Calculated properties

Calculations on Mn3S2Te (P3m1, no. 156) (on the lattice of Cd3S2Te) with DFT-PBE yield a mean distance to the nearest neighbour of 2.581 Å and a mean distance from the Mn site to its 4 nearest neighbours of 2.673 Å.